Al4Ca (I4/mmm, tetragonal), randomly distributed substitutional Ca on Al sites, 6.0 per 100 lattice sites, or 8% of the Al sites / r2SCAN on PBEsol geometries (remark: the lattice partly rebuilt itself on relaxing) / rough share of the projected density of states at the Fermi level (on Ca): 40 % / rough share of the projected density of states at the Fermi level (on Al): 60 %
Ni2Si in amorphous form, melt-quenched / r2SCAN on PBEsol geometries (remark: a learned potential made the glass) / rough share of the projected density of states at the Fermi level (on Ni): 93 % / rough share of the projected density of states at the Fermi level (on Si): 7 %
TaN (P-6m2, hexagonal), randomly located tantalum vacancy defects (V_Ta), 11.8 per 100 lattice sites, or 24% of the Ta sites / r2SCAN on PBEsol geometries (remark: a cell changed shape, which a film might not allow) / rough share of the projected density of states at the Fermi level (on Ta): 85 % / rough share of the projected density of states at the Fermi level (on N): 15 %
CoSi (P2_13, cubic), randomly distributed N interstitials, 3.1 per 100 lattice sites / r2SCAN on PBEsol geometries / rough share of the projected density of states at the Fermi level (on Co): 93 % / rough share of the projected density of states at the Fermi level (on Si): 5 % / rough share of the projected density of states at the Fermi level (on N): 2 %